DFT results

We ran PET-MAD-S 1.6 (machine-learned potential) on ZnCd₃S₃Se (P3m1, No. 156) and found that its volume is 24.7 Å3/atom.